{"formula": "CsY21Ni14Si14Cl14", "sg": "#147", "xc": "r2SCAN+rVV10", "heat of formation [eV/atom]": -1.42}